DFT results

HSE06 (partly with r2SCAN force constants) + T-matrix and Boltzmann transport gives Ca on Si's site in 3C-SiC in F-43m (charge +1, 3 unpaired electrons, no free-carrier scattering, 1e20 defects/cm³) (remark: the same calculation in r2SCAN missed its lab check on dopants that give free carriers; leaves out scattering by the defect's spin or reorientation; may not be converged in the phonon mesh; from a small supercell, whose images affect the defect strongly) a lattice thermal conductivity at 300 K with defect scattering from the mass difference only of 451 W/(m K).
r2SCAN + T-matrix and Boltzmann transport predicts that the N interstitial (Nᵢ) in corundum (Al₂O₃) (-3 charge state, excluding phonon scattering by free carriers, isotropic average) (remark: this method missed its lab check on dopants that give free carriers; the defect's scattering is probably a little low) has a lattice thermal conductivity κL (300 K, 1e17 defects/cm³) of 39.5 W/(m K), a phononic thermal conductivity at 300 K with 1 × 10¹⁸ defects per cubic centimeter of 39.3 W/(m K), a phononic thermal conductivity at 300 K with 1 × 10¹⁹ defects per cubic centimetre of 37.5 W/(m K), a κph (T = 300 K, N_def = 1 × 10²⁰ cm⁻³) of 28.3 W/(m K) and a phononic thermal conductivity at 300 K with 1 × 10²¹ defects per cubic centimetre of 15.1 W/(m K).